Simulation summary

GeSi2O6 in Fdd2, orthorhombic was studied in r²SCAN, where its volume equals 15 Å³/atom. UOs2Si2 in I4/mmm, tetragonal was studied in PBE, where its volume equals 17 Å³/atom. CsSrRu4As4 in P4/mmm, tetragonal was studied in r²SCAN+rVV10, where its volume equals 22 Å³/atom. Li2MnReO6 in R3, rhombohedral was studied in r²SCAN, where its volume equals 10 Å³/atom.